Relaxed structures from a DFT study of the reaction O-H* + ZnEt2 → O-ZnEt* + C2H6 (first ligand exchange) on hydroxylated rutile SnO2(110), with 4.7 terminal OH and 4.7 bridging OH per nm²

They can include metastable forms and reference structures, such as a clean host or a free molecule. Learned potentials proposed many of the starting structures, and made any amorphous part.

A slab (C4H34O108Sn48Zn), relaxed in r2SCAN+rVV10 with the first 90 atoms held:
195
Lattice="11.7086 0 0 4.0184 10.9974 0 0 0 32.5" pbc="T T F"
H 0.828 0.143 6.003
H 3.453 1.976 6.006
H 6.062 3.806 6
H 8.692 5.643 6.003
H 11.317 7.475 6.007
H 13.927 9.304 6.001
O 2.922 1.295 6.444
O 5.537 3.125 6.444
O 8.164 4.962 6.444
O 10.786 6.794 6.445
O 13.402 8.622 6.445
O 4.319 10.459 6.444
H 6.565 1.755 6.693
H 9.187 3.588 6.692
H 11.807 5.422 6.694
H 2.718 7.256 6.695
H 5.341 9.089 6.694
H 7.963 10.921 6.693
O 7.095 1.01 7.107
O 9.716 2.843 7.107
O 12.337 4.676 7.109
O 3.249 6.51 7.108
O 5.871 8.343 7.108
O 8.492 10.176 7.108
O 9.669 0.12 8.24
O 12.29 1.953 8.241
O 3.202 3.786 8.242
O 5.824 5.618 8.24
O 8.445 7.452 8.241
O 11.066 9.284 8.242
Sn 2.659 1.777 8.392
Sn 5.279 3.61 8.392
Sn 7.901 5.443 8.391
Sn 10.522 7.275 8.392
Sn 13.143 9.109 8.392
Sn 4.056 10.942 8.392
Sn 8.5 1.793 8.464
Sn 11.122 3.626 8.466
Sn 2.034 5.459 8.466
Sn 4.655 7.292 8.465
Sn 7.277 9.125 8.466
Sn 9.898 10.958 8.466
O 4.719 1.633 8.638
O 7.339 3.466 8.635
O 9.961 5.299 8.638
O 12.582 7.132 8.638
O 3.494 8.965 8.635
O 6.116 10.798 8.637
O 7.262 0.776 9.745
O 9.883 2.609 9.745
O 12.504 4.442 9.746
O 3.417 6.274 9.746
O 6.038 8.107 9.745
O 8.659 9.94 9.746
O 11.658 0.071 10.449
O 5.192 3.738 10.449
O 7.813 5.57 10.449
O 2.571 1.904 10.45
O 10.434 7.403 10.45
O 13.056 9.236 10.45
Sn 1.314 0.911 11.747
O 5.114 1.058 11.712
Sn 3.936 2.744 11.747
O 7.735 2.891 11.712
Sn 6.556 4.577 11.747
O 10.356 4.724 11.713
Sn 9.178 6.41 11.747
O 12.977 6.557 11.713
Sn 11.799 8.243 11.747
O 3.89 8.39 11.713
Sn 14.42 10.076 11.748
O 6.511 10.223 11.714
Sn 7.173 0.904 11.802
Sn 9.794 2.737 11.802
Sn 12.415 4.57 11.802
Sn 3.328 6.403 11.802
Sn 5.949 8.236 11.802
Sn 8.57 10.069 11.802
O 9.226 0.759 11.857
O 11.847 2.592 11.857
O 2.76 4.425 11.858
O 5.381 6.258 11.858
O 8.002 8.091 11.858
O 10.623 9.924 11.857
O 2.657 1.782 13.054
O 5.278 3.615 13.054
O 7.899 5.448 13.054
O 10.52 7.28 13.054
O 13.141 9.114 13.054
O 4.054 10.947 13.054
O 7.129 0.976 13.86
O 9.747 2.804 13.862
O 12.366 4.637 13.862
O 3.275 6.471 13.859
O 5.893 8.305 13.852
O 8.526 10.145 13.852
Sn 11.696 0.016 15.096
O 9.642 0.161 15.085
Sn 2.61 1.851 15.097
O 12.266 1.996 15.086
Sn 5.231 3.683 15.098
O 3.177 3.83 15.078
Sn 7.852 5.515 15.095
O 5.795 5.664 15.076
Sn 10.473 7.348 15.097
O 8.418 7.498 15.07
Sn 7.244 9.178 15.126
Sn 13.093 9.18 15.098
O 11.039 9.329 15.075
Sn 5.851 0.016 15.151
O 4.667 1.697 15.219
Sn 8.467 1.846 15.165
O 7.287 3.531 15.219
Sn 11.087 3.678 15.165
O 9.91 5.364 15.218
Sn 13.708 5.51 15.158
O 12.53 7.196 15.223
Sn 4.616 7.34 15.151
O 3.443 9.027 15.217
O 6.066 10.862 15.22
O 7.197 0.854 16.483
O 9.829 2.684 16.479
O 12.462 4.522 16.481
O 3.358 6.36 16.484
O 5.984 8.203 16.453
O 8.592 10.022 16.458
O 11.624 0.119 17.178
O 2.535 1.967 17.185
O 5.14 3.802 17.18
O 7.762 5.643 17.169
O 10.387 7.477 17.178
O 13.011 9.29 17.184
O 7.687 2.949 18.317
O 10.322 4.793 18.287
Sn 1.275 0.967 18.437
O 5.052 1.107 18.365
Sn 6.53 4.618 18.443
Sn 9.148 6.445 18.434
O 12.948 6.621 18.382
O 3.858 8.465 18.352
Sn 14.378 10.13 18.444
O 6.472 10.281 18.409
Sn 7.122 0.967 18.533
Sn 3.903 2.8 18.454
Sn 9.743 2.806 18.526
Sn 12.365 4.632 18.525
Sn 3.295 6.474 18.53
Sn 5.913 8.288 18.473
Sn 11.765 8.284 18.453
Sn 8.534 10.12 18.483
O 9.194 0.794 18.701
O 11.818 2.624 18.678
O 5.372 6.296 18.667
O 7.977 8.127 18.712
O 10.589 9.951 18.704
O 2.733 4.47 18.764
O 2.656 1.772 19.843
O 5.303 3.579 19.832
O 7.933 5.402 19.819
O 10.535 7.241 19.828
O 13.16 9.091 19.838
O 4.064 10.937 19.835
H 5.819 2.825 20.238
H 8.456 4.637 20.215
H 3.162 1.046 20.266
H 11.04 6.5 20.258
H 13.673 8.377 20.285
H 4.572 10.212 20.257
O 6.743 1.334 20.502
O 9.404 3.239 20.481
O 11.916 4.95 20.496
O 3.225 6.981 20.519
O 5.695 8.638 20.52
O 8.247 10.445 20.537
H 10.234 3.582 20.849
H 5.028 8.004 20.846
H 7.565 1.582 20.949
H 9.072 10.8 20.909
H 12.688 4.895 21.067
H 3.121 6.213 21.09
H 8.498 7.062 21.695
Zn 7.231 9.147 21.723
H 10.278 8.835 22.027
C 8.48 7.746 22.548
C 9.809 8.36 22.892
H 2.113 0.002 22.957
H 4.445 9.123 23.098
H 10.511 7.591 23.242
H 7.948 7.311 23.392
C 6.398 10.026 23.378
H 9.725 9.099 23.692
C 5.213 9.23 23.867
H 7.194 10.134 24.113
H 5.503 8.229 24.193
H 4.736 9.719 24.725

A slab (C4H34O108Sn48Zn), relaxed in r2SCAN+rVV10 with the first 90 atoms held:
195
Lattice="11.7086 0 0 4.0184 10.9974 0 0 0 32.5" pbc="T T F"
H 0.828 0.143 6.004
H 3.453 1.976 6.006
H 6.062 3.806 6
H 8.692 5.643 6.003
H 11.317 7.475 6.007
H 13.927 9.304 6.001
O 2.922 1.295 6.444
O 5.537 3.125 6.444
O 8.164 4.962 6.444
O 10.786 6.794 6.445
O 13.402 8.622 6.445
O 4.319 10.459 6.444
H 6.565 1.755 6.693
H 9.187 3.588 6.692
H 11.807 5.422 6.694
H 2.718 7.256 6.695
H 5.341 9.089 6.694
H 7.963 10.921 6.693
O 7.095 1.01 7.107
O 9.716 2.843 7.107
O 12.337 4.676 7.109
O 3.249 6.51 7.108
O 5.871 8.343 7.108
O 8.492 10.176 7.108
O 9.669 0.12 8.24
O 12.29 1.953 8.241
O 3.202 3.786 8.242
O 5.824 5.619 8.24
O 8.445 7.452 8.241
O 11.066 9.284 8.242
Sn 2.659 1.777 8.392
Sn 5.279 3.61 8.392
Sn 7.901 5.443 8.391
Sn 10.522 7.275 8.392
Sn 13.143 9.109 8.392
Sn 4.056 10.942 8.392
Sn 8.5 1.793 8.464
Sn 11.122 3.626 8.466
Sn 2.034 5.459 8.466
Sn 4.655 7.292 8.465
Sn 7.277 9.125 8.466
Sn 9.898 10.958 8.466
O 4.719 1.633 8.638
O 7.339 3.466 8.635
O 9.961 5.299 8.638
O 12.582 7.132 8.639
O 3.494 8.965 8.635
O 6.116 10.798 8.637
O 7.262 0.776 9.745
O 9.883 2.609 9.745
O 12.504 4.442 9.746
O 3.417 6.274 9.745
O 6.038 8.107 9.745
O 8.659 9.94 9.746
O 11.658 0.071 10.449
O 2.571 1.904 10.45
O 5.192 3.738 10.449
O 7.813 5.571 10.449
O 10.434 7.403 10.45
O 13.055 9.236 10.45
Sn 1.314 0.911 11.747
O 5.114 1.058 11.712
Sn 3.936 2.744 11.747
O 7.735 2.891 11.712
Sn 6.556 4.577 11.747
O 10.356 4.724 11.713
Sn 9.178 6.41 11.747
O 12.977 6.557 11.713
Sn 11.799 8.243 11.747
O 3.89 8.39 11.713
Sn 14.42 10.076 11.748
O 6.511 10.223 11.714
Sn 7.173 0.905 11.802
Sn 9.794 2.737 11.802
Sn 12.415 4.57 11.802
Sn 3.328 6.403 11.802
Sn 5.949 8.236 11.802
Sn 8.57 10.069 11.803
O 9.226 0.759 11.857
O 11.847 2.592 11.857
O 2.76 4.425 11.858
O 5.381 6.258 11.858
O 8.002 8.091 11.858
O 10.623 9.924 11.857
O 2.657 1.782 13.054
O 5.278 3.615 13.054
O 7.899 5.448 13.054
O 10.52 7.281 13.055
O 13.141 9.114 13.055
O 4.054 10.947 13.054
O 7.126 0.976 13.855
O 9.747 2.807 13.857
O 12.367 4.638 13.858
O 3.277 6.471 13.856
O 5.894 8.305 13.851
O 8.523 10.143 13.851
Sn 11.694 0.017 15.098
O 9.642 0.164 15.066
Sn 2.609 1.851 15.096
O 12.263 1.995 15.074
Sn 5.231 3.685 15.099
O 3.178 3.83 15.073
Sn 7.851 5.516 15.099
O 5.797 5.664 15.066
Sn 10.472 7.349 15.096
O 8.416 7.496 15.062
Sn 7.241 9.176 15.136
Sn 13.093 9.183 15.098
O 11.038 9.331 15.066
Sn 5.848 0.016 15.153
O 4.669 1.698 15.206
Sn 8.467 1.846 15.154
O 7.288 3.531 15.213
Sn 11.087 3.678 15.163
O 9.908 5.363 15.207
Sn 13.708 5.512 15.161
O 12.531 7.199 15.209
Sn 4.618 7.342 15.153
O 3.443 9.03 15.21
O 6.062 10.861 15.212
O 7.209 0.858 16.472
O 9.824 2.677 16.472
O 12.452 4.52 16.469
O 3.366 6.361 16.472
O 5.984 8.196 16.457
O 8.592 10.025 16.452
O 11.608 0.132 17.177
O 2.533 1.957 17.168
O 5.153 3.803 17.174
O 7.762 5.637 17.172
O 10.384 7.473 17.161
O 13.011 9.311 17.172
O 5.064 1.123 18.307
O 10.301 4.781 18.274
O 12.938 6.621 18.295
O 3.859 8.462 18.336
Sn 1.277 0.965 18.435
Sn 3.898 2.798 18.438
O 7.688 2.944 18.359
Sn 6.527 4.622 18.449
Sn 9.151 6.454 18.435
Sn 11.768 8.283 18.437
Sn 14.381 10.123 18.449
O 6.464 10.28 18.375
Sn 7.119 0.962 18.521
Sn 9.753 2.807 18.52
Sn 12.366 4.644 18.52
Sn 3.283 6.472 18.524
Sn 5.912 8.29 18.495
Sn 8.528 10.13 18.483
O 9.194 0.8 18.747
O 11.827 2.631 18.661
O 2.735 4.466 18.683
O 5.361 6.295 18.682
O 7.979 8.131 18.68
O 10.593 9.949 18.659
O 2.664 1.766 19.817
O 5.291 3.585 19.823
O 7.922 5.424 19.82
O 10.553 7.235 19.801
O 13.166 9.077 19.819
O 4.064 10.941 19.829
H 3.17 1.032 20.243
H 11.087 6.487 20.212
H 13.695 8.334 20.23
H 5.785 2.858 20.274
H 8.441 4.706 20.267
H 4.574 10.224 20.269
O 6.66 1.227 20.497
O 9.614 3.335 20.484
O 12.083 5.111 20.469
O 3.057 6.958 20.484
O 5.683 8.678 20.521
O 8.244 10.529 20.485
H 11.477 4.453 20.846
H 9.075 10.913 20.822
H 2.55 6.271 20.94
H 5.078 8.015 20.896
H 7.403 1.07 21.088
H 9.446 2.591 21.071
H 8.468 7.226 21.659
Zn 7.179 9.312 21.84
H 10.238 9.017 21.918
H 1.616 0.278 22.403
C 8.46 7.917 22.512
C 9.826 8.506 22.794
H 3.933 1.121 22.972
C 6.306 10.701 23.048
H 10.557 7.734 23.068
H 8.033 7.413 23.38
H 9.798 9.219 23.623
C 3.342 0.565 23.704
H 5.715 10.13 23.766
H 8.053 10.972 24.308
H 2.892 1.309 24.376

A slab (C4H34O108Sn48Zn), relaxed in r2SCAN+rVV10 with the first 90 atoms held:
195
Lattice="11.7086 0 0 4.0184 10.9974 0 0 0 32.5" pbc="T T F"
H 0.828 0.143 6.004
H 3.453 1.976 6.006
H 6.062 3.806 6
H 8.692 5.643 6.003
H 11.317 7.475 6.007
H 13.927 9.304 6.001
O 2.922 1.295 6.444
O 5.537 3.125 6.444
O 8.164 4.962 6.444
O 10.786 6.794 6.445
O 13.402 8.622 6.445
O 4.319 10.459 6.444
H 6.565 1.755 6.693
H 9.187 3.588 6.692
H 11.807 5.422 6.694
H 2.718 7.256 6.695
H 5.341 9.089 6.694
H 7.963 10.921 6.693
O 7.095 1.01 7.107
O 9.716 2.843 7.107
O 12.337 4.676 7.109
O 3.249 6.51 7.108
O 5.871 8.343 7.108
O 8.492 10.176 7.108
O 9.669 0.12 8.24
O 12.29 1.953 8.241
O 3.202 3.786 8.242
O 5.824 5.619 8.24
O 8.445 7.452 8.241
O 11.066 9.284 8.242
Sn 2.659 1.777 8.392
Sn 5.279 3.61 8.392
Sn 7.901 5.443 8.391
Sn 10.522 7.275 8.392
Sn 13.143 9.109 8.392
Sn 4.056 10.942 8.392
Sn 8.5 1.793 8.464
Sn 11.122 3.626 8.466
Sn 2.034 5.459 8.466
Sn 4.655 7.292 8.465
Sn 7.277 9.125 8.466
Sn 9.898 10.958 8.466
O 4.719 1.633 8.638
O 7.339 3.466 8.635
O 9.961 5.299 8.638
O 12.582 7.132 8.639
O 3.494 8.965 8.635
O 6.116 10.798 8.637
O 7.262 0.776 9.745
O 9.883 2.609 9.745
O 12.504 4.442 9.746
O 3.417 6.274 9.745
O 6.038 8.107 9.745
O 8.659 9.94 9.746
O 11.658 0.071 10.449
O 2.571 1.904 10.45
O 5.192 3.738 10.449
O 7.813 5.571 10.449
O 10.434 7.403 10.45
O 13.055 9.236 10.45
Sn 1.314 0.911 11.747
O 5.114 1.058 11.712
Sn 3.936 2.744 11.747
O 7.735 2.891 11.712
Sn 6.556 4.577 11.747
O 10.356 4.724 11.713
Sn 9.178 6.41 11.747
O 12.977 6.557 11.713
Sn 11.799 8.243 11.747
O 3.89 8.39 11.713
Sn 14.42 10.076 11.748
O 6.511 10.223 11.714
Sn 7.173 0.905 11.802
Sn 9.794 2.737 11.802
Sn 12.415 4.57 11.802
Sn 3.328 6.403 11.802
Sn 5.949 8.236 11.802
Sn 8.57 10.069 11.803
O 9.226 0.759 11.857
O 11.847 2.592 11.857
O 2.76 4.425 11.858
O 5.381 6.258 11.858
O 8.002 8.091 11.858
O 10.623 9.924 11.857
O 2.657 1.782 13.054
O 5.278 3.615 13.054
O 7.899 5.448 13.054
O 10.52 7.281 13.055
O 13.141 9.114 13.055
O 4.054 10.947 13.054
O 7.127 0.977 13.859
O 9.747 2.807 13.861
O 12.368 4.638 13.862
O 3.275 6.47 13.859
O 5.892 8.304 13.852
O 8.525 10.145 13.852
Sn 11.694 0.017 15.098
O 9.642 0.163 15.077
Sn 2.609 1.851 15.095
O 12.263 1.995 15.085
Sn 5.232 3.684 15.099
O 3.178 3.83 15.085
Sn 7.851 5.516 15.098
O 5.797 5.664 15.075
Sn 10.472 7.348 15.095
O 8.416 7.497 15.069
Sn 7.241 9.177 15.127
Sn 13.094 9.182 15.098
O 11.039 9.331 15.076
Sn 5.85 0.017 15.151
O 4.669 1.698 15.217
Sn 8.468 1.846 15.158
O 7.289 3.531 15.223
Sn 11.087 3.678 15.165
O 9.907 5.363 15.217
Sn 13.708 5.512 15.165
O 12.53 7.198 15.219
Sn 4.616 7.341 15.151
O 3.444 9.029 15.219
O 6.063 10.861 15.22
O 7.205 0.86 16.484
O 9.823 2.677 16.481
O 12.453 4.52 16.478
O 3.365 6.366 16.483
O 5.986 8.198 16.458
O 8.588 10.026 16.454
O 11.61 0.127 17.186
O 2.537 1.953 17.176
O 5.156 3.8 17.184
O 7.759 5.641 17.18
O 10.381 7.475 17.167
O 13.013 9.308 17.181
O 5.058 1.119 18.342
O 10.302 4.78 18.285
O 12.939 6.622 18.314
Sn 1.275 0.968 18.437
Sn 3.897 2.803 18.442
O 7.685 2.941 18.381
Sn 9.153 6.451 18.437
Sn 11.768 8.281 18.439
O 3.867 8.466 18.371
O 6.465 10.277 18.405
Sn 7.118 0.959 18.53
Sn 9.753 2.807 18.525
Sn 6.529 4.623 18.456
Sn 12.367 4.643 18.525
Sn 3.285 6.473 18.532
Sn 5.916 8.285 18.483
Sn 8.529 10.128 18.475
Sn 14.379 10.125 18.456
O 11.826 2.63 18.677
O 2.736 4.468 18.698
O 5.365 6.298 18.697
O 7.981 8.132 18.714
O 10.587 9.944 18.673
O 9.193 0.8 18.764
O 2.662 1.769 19.83
O 5.29 3.589 19.837
O 7.929 5.423 19.833
O 10.554 7.228 19.812
O 13.162 9.077 19.832
O 4.064 10.944 19.846
H 3.172 1.039 20.247
H 11.092 6.476 20.213
H 13.692 8.334 20.24
H 5.783 2.865 20.288
H 8.454 4.693 20.258
H 4.571 10.221 20.272
O 6.668 1.197 20.519
O 9.607 3.341 20.494
O 12.077 5.108 20.481
O 3.066 6.952 20.501
O 5.733 8.642 20.542
O 8.254 10.493 20.512
H 11.469 4.447 20.848
H 9.084 10.89 20.838
H 2.552 6.264 20.946
H 5.116 7.989 20.913
H 7.417 1.004 21.091
H 9.372 2.603 21.065
Zn 7.294 9.16 21.717
H 8.638 7.115 21.84
H 10.349 8.969 21.786
C 8.636 7.912 22.59
C 9.969 8.605 22.742
H 5.868 10.934 22.662
H 10.726 7.913 23.135
C 6.419 10.216 23.277
H 9.917 9.445 23.439
H 8.213 7.555 23.528
H 4.105 0.486 23.688
H 5.745 9.497 23.74
C 7.416 10.837 24.213
H 7.988 10.08 24.753
H 2.899 0.462 24.967

A slab (C4H34O108Sn48Zn), relaxed in r2SCAN+rVV10 with the first 90 atoms held:
195
Lattice="11.7086 0 0 4.0184 10.9974 0 0 0 32.5" pbc="T T F"
H 0.828 0.143 6.004
H 3.453 1.976 6.006
H 6.062 3.806 6
H 8.692 5.643 6.003
H 11.317 7.475 6.007
H 13.927 9.304 6.001
O 2.922 1.295 6.444
O 5.537 3.125 6.444
O 8.164 4.962 6.444
O 10.786 6.794 6.445
O 13.402 8.622 6.445
O 4.319 10.459 6.444
H 6.565 1.755 6.693
H 9.187 3.588 6.692
H 11.807 5.422 6.694
H 2.718 7.256 6.695
H 5.341 9.089 6.694
H 7.963 10.921 6.693
O 7.095 1.01 7.107
O 9.716 2.843 7.107
O 12.337 4.676 7.109
O 3.249 6.51 7.108
O 5.871 8.343 7.108
O 8.492 10.176 7.108
O 9.669 0.12 8.24
O 12.29 1.953 8.241
O 3.202 3.786 8.242
O 5.824 5.619 8.24
O 8.445 7.452 8.241
O 11.066 9.284 8.242
Sn 2.659 1.777 8.392
Sn 5.279 3.61 8.392
Sn 7.901 5.443 8.391
Sn 10.522 7.275 8.392
Sn 13.143 9.109 8.392
Sn 4.056 10.942 8.392
Sn 8.5 1.793 8.464
Sn 11.122 3.626 8.466
Sn 2.034 5.459 8.466
Sn 4.655 7.292 8.465
Sn 7.277 9.125 8.466
Sn 9.898 10.958 8.466
O 4.719 1.633 8.638
O 7.339 3.466 8.635
O 9.961 5.299 8.638
O 12.582 7.132 8.639
O 3.494 8.965 8.635
O 6.116 10.798 8.637
O 7.262 0.776 9.745
O 9.883 2.609 9.745
O 12.504 4.442 9.746
O 3.417 6.274 9.745
O 6.038 8.107 9.745
O 8.659 9.94 9.746
O 11.658 0.071 10.449
O 2.571 1.904 10.45
O 5.192 3.738 10.449
O 7.813 5.571 10.449
O 10.434 7.403 10.45
O 13.055 9.236 10.45
Sn 1.314 0.911 11.747
O 5.114 1.058 11.712
Sn 3.936 2.744 11.747
O 7.735 2.891 11.712
Sn 6.556 4.577 11.747
O 10.356 4.724 11.713
Sn 9.178 6.41 11.747
O 12.977 6.557 11.713
Sn 11.799 8.243 11.747
O 3.89 8.39 11.713
Sn 14.42 10.076 11.748
O 6.511 10.223 11.714
Sn 7.173 0.905 11.802
Sn 9.794 2.737 11.802
Sn 12.415 4.57 11.802
Sn 3.328 6.403 11.802
Sn 5.949 8.236 11.802
Sn 8.57 10.069 11.803
O 9.226 0.759 11.857
O 11.847 2.592 11.857
O 2.76 4.425 11.858
O 5.381 6.258 11.858
O 8.002 8.091 11.858
O 10.623 9.924 11.857
O 2.657 1.782 13.054
O 5.278 3.615 13.054
O 7.899 5.448 13.054
O 10.52 7.281 13.055
O 13.141 9.114 13.055
O 4.054 10.947 13.054
O 7.126 0.974 13.858
O 9.746 2.805 13.858
O 12.364 4.638 13.856
O 3.273 6.472 13.851
O 5.902 8.311 13.851
O 8.523 10.141 13.856
Sn 11.696 0.018 15.096
O 9.642 0.162 15.076
Sn 2.61 1.851 15.099
O 12.265 1.997 15.075
Sn 5.23 3.683 15.098
O 3.176 3.831 15.067
Sn 7.851 5.516 15.095
O 5.795 5.663 15.062
Sn 4.62 7.344 15.134
Sn 10.472 7.349 15.098
O 8.417 7.498 15.068
Sn 13.092 9.182 15.098
O 11.039 9.328 15.068
Sn 5.846 0.013 15.155
O 4.667 1.698 15.214
Sn 8.466 1.846 15.163
O 7.286 3.53 15.207
Sn 11.087 3.679 15.162
O 9.909 5.366 15.209
Sn 13.705 5.509 15.152
O 12.531 7.196 15.211
O 3.441 9.028 15.212
Sn 7.246 9.181 15.152
O 6.066 10.863 15.208
O 7.202 0.844 16.473
O 9.832 2.687 16.47
O 12.453 4.529 16.473
O 3.363 6.364 16.456
O 5.969 8.193 16.452
O 8.605 10.023 16.475
O 11.622 0.123 17.169
O 2.533 1.968 17.176
O 5.14 3.805 17.173
O 7.764 5.64 17.161
O 10.391 7.477 17.173
O 13.005 9.295 17.179
O 7.68 2.948 18.274
O 10.318 4.788 18.297
O 12.949 6.63 18.344
O 6.459 10.286 18.317
Sn 1.277 0.966 18.439
O 5.066 1.109 18.363
Sn 3.906 2.789 18.449
Sn 6.532 4.62 18.435
Sn 9.147 6.449 18.437
O 3.843 8.447 18.379
Sn 14.383 10.13 18.435
Sn 7.132 0.974 18.52
Sn 9.745 2.811 18.521
Sn 12.371 4.639 18.525
Sn 3.292 6.456 18.491
Sn 5.907 8.296 18.481
Sn 11.76 8.29 18.451
Sn 8.516 10.125 18.524
O 9.206 0.798 18.662
O 11.823 2.634 18.685
O 2.74 4.463 18.684
O 5.359 6.297 18.681
O 7.97 8.115 18.66
O 10.592 9.964 18.749
O 2.669 1.754 19.825
O 5.303 3.59 19.821
O 7.932 5.401 19.802
O 10.545 7.243 19.822
O 13.151 9.11 19.833
O 4.059 10.933 19.819
H 8.467 4.652 20.212
H 11.075 6.5 20.232
H 4.563 10.202 20.248
H 3.162 1.029 20.28
H 5.821 2.87 20.265
H 13.663 8.392 20.269
O 6.993 1.501 20.485
O 9.459 3.28 20.47
O 12.147 5.126 20.487
O 3.08 6.841 20.524
O 5.617 8.681 20.494
O 8.063 10.381 20.502
H 8.854 2.621 20.847
H 6.446 9.068 20.834
H 11.64 4.439 20.942
H 2.473 6.181 20.9
H 6.816 0.756 21.067
H 8.807 10.206 21.086
H 5.904 5.348 21.639
Zn 4.596 7.432 21.812
H 7.656 7.138 21.957
C 5.87 6.03 22.497
C 7.216 6.637 22.824
H 14.526 8.977 22.788
H 7.943 5.876 23.139
C 3.761 8.641 23.225
H 5.409 5.528 23.35
H 4.452 9.486 23.281
H 7.148 7.362 23.641
H 2.914 7.077 24.468
C 3.585 7.935 24.548
H 4.535 7.572 24.944
H 3.157 8.607 25.304

A slab (C4H34O108Sn48Zn), relaxed in r2SCAN+rVV10 with the first 90 atoms held:
195
Lattice="11.7086 0 0 4.0184 10.9974 0 0 0 32.5" pbc="T T F"
H 0.828 0.143 6.004
H 3.453 1.976 6.006
H 6.062 3.806 6
H 8.692 5.643 6.003
H 11.317 7.475 6.007
H 13.927 9.304 6.001
O 2.922 1.295 6.444
O 5.537 3.125 6.444
O 8.164 4.962 6.444
O 10.786 6.794 6.445
O 13.402 8.622 6.445
O 4.319 10.459 6.444
H 6.565 1.755 6.693
H 9.187 3.588 6.692
H 11.807 5.422 6.694
H 2.718 7.256 6.695
H 5.341 9.089 6.694
H 7.963 10.921 6.693
O 7.095 1.01 7.107
O 9.716 2.843 7.107
O 12.337 4.676 7.109
O 3.249 6.51 7.108
O 5.871 8.343 7.108
O 8.492 10.176 7.108
O 9.669 0.12 8.24
O 12.29 1.953 8.241
O 3.202 3.786 8.242
O 5.824 5.619 8.24
O 8.445 7.452 8.241
O 11.066 9.284 8.242
Sn 2.659 1.777 8.392
Sn 5.279 3.61 8.392
Sn 7.901 5.443 8.391
Sn 10.522 7.275 8.392
Sn 13.143 9.109 8.392
Sn 4.056 10.942 8.392
Sn 8.5 1.793 8.464
Sn 11.122 3.626 8.466
Sn 2.034 5.459 8.466
Sn 4.655 7.292 8.465
Sn 7.277 9.125 8.466
Sn 9.898 10.958 8.466
O 4.719 1.633 8.638
O 7.339 3.466 8.635
O 9.961 5.299 8.638
O 12.582 7.132 8.639
O 3.494 8.965 8.635
O 6.116 10.798 8.637
O 7.262 0.776 9.745
O 9.883 2.609 9.745
O 12.504 4.442 9.746
O 3.417 6.274 9.745
O 6.038 8.107 9.745
O 8.659 9.94 9.746
O 11.658 0.071 10.449
O 2.571 1.904 10.45
O 5.192 3.738 10.449
O 7.813 5.571 10.449
O 10.434 7.403 10.45
O 13.055 9.236 10.45
Sn 1.314 0.911 11.747
O 5.114 1.058 11.712
Sn 3.936 2.744 11.747
O 7.735 2.891 11.712
Sn 6.556 4.577 11.747
O 10.356 4.724 11.713
Sn 9.178 6.41 11.747
O 12.977 6.557 11.713
Sn 11.799 8.243 11.747
O 3.89 8.39 11.713
Sn 14.42 10.076 11.748
O 6.511 10.223 11.714
Sn 7.173 0.905 11.802
Sn 9.794 2.737 11.802
Sn 12.415 4.57 11.802
Sn 3.328 6.403 11.802
Sn 5.949 8.236 11.802
Sn 8.57 10.069 11.803
O 9.226 0.759 11.857
O 11.847 2.592 11.857
O 2.76 4.425 11.858
O 5.381 6.258 11.858
O 8.002 8.091 11.858
O 10.623 9.924 11.857
O 2.657 1.782 13.054
O 5.278 3.615 13.054
O 7.899 5.448 13.054
O 10.52 7.281 13.055
O 13.141 9.114 13.055
O 4.054 10.947 13.054
O 7.126 0.974 13.861
O 9.747 2.805 13.862
O 12.363 4.637 13.86
O 3.271 6.471 13.852
O 5.904 8.312 13.852
O 8.524 10.142 13.859
Sn 11.697 0.018 15.095
O 9.642 0.162 15.085
Sn 2.61 1.851 15.099
O 12.266 1.997 15.085
Sn 5.23 3.683 15.097
O 3.176 3.831 15.075
Sn 7.851 5.515 15.094
O 5.795 5.664 15.07
Sn 4.62 7.344 15.127
Sn 10.473 7.349 15.098
O 8.417 7.498 15.076
Sn 13.092 9.181 15.097
O 11.039 9.327 15.078
Sn 5.846 0.013 15.158
O 4.668 1.698 15.223
Sn 8.466 1.846 15.165
O 7.286 3.53 15.217
Sn 11.087 3.679 15.165
O 9.909 5.365 15.219
Sn 13.704 5.508 15.151
O 12.531 7.196 15.22
O 3.442 9.028 15.22
Sn 7.247 9.181 15.151
O 6.066 10.862 15.217
O 7.202 0.844 16.481
O 9.832 2.688 16.478
O 12.453 4.533 16.483
O 3.364 6.366 16.459
O 5.967 8.192 16.454
O 8.601 10.025 16.484
O 11.625 0.12 17.177
O 2.535 1.967 17.183
O 5.138 3.807 17.18
O 7.762 5.643 17.168
O 10.392 7.475 17.181
O 13.008 9.291 17.186
O 7.681 2.947 18.286
O 10.318 4.79 18.316
O 6.453 10.281 18.346
Sn 1.276 0.97 18.442
O 5.065 1.109 18.382
Sn 6.533 4.618 18.434
Sn 9.147 6.449 18.441
O 12.955 6.634 18.373
O 3.845 8.445 18.409
Sn 14.381 10.132 18.437
Sn 7.132 0.973 18.525
Sn 3.907 2.79 18.455
Sn 9.747 2.81 18.526
Sn 12.373 4.64 18.533
Sn 3.295 6.453 18.484
Sn 5.909 8.292 18.475
Sn 11.757 8.292 18.456
Sn 8.515 10.124 18.53
O 9.206 0.798 18.676
O 11.824 2.636 18.699
O 2.744 4.466 18.699
O 5.359 6.296 18.712
O 7.967 8.112 18.672
O 10.59 9.965 18.765
O 2.669 1.755 19.836
O 5.308 3.589 19.833
O 7.931 5.398 19.814
O 10.542 7.244 19.834
O 13.15 9.111 19.846
O 4.057 10.935 19.831
H 8.469 4.644 20.213
H 11.073 6.5 20.239
H 3.163 1.027 20.283
H 5.831 2.86 20.26
H 13.658 8.388 20.269
H 4.565 10.208 20.253
O 6.991 1.505 20.495
O 9.453 3.275 20.481
O 12.156 5.12 20.502
O 3.106 6.815 20.545
O 5.64 8.64 20.515
O 8.06 10.367 20.518
H 8.842 2.614 20.844
H 6.464 9.047 20.844
H 11.644 4.431 20.948
H 2.488 6.162 20.913
H 6.791 0.76 21.07
H 8.82 10.217 21.089
H 5.937 5.27 21.667
Zn 4.655 7.348 21.731
H 7.688 7.061 21.997
C 5.913 5.945 22.526
C 7.237 6.574 22.865
H 14.769 8.788 22.95
H 7.955 5.813 23.199
H 5.388 5.501 23.369
C 3.996 8.402 23.366
H 4.738 9.2 23.43
H 7.149 7.306 23.671
H 3.131 6.792 24.528
C 3.818 7.633 24.647
H 4.767 7.238 25.015
H 3.408 8.272 25.439
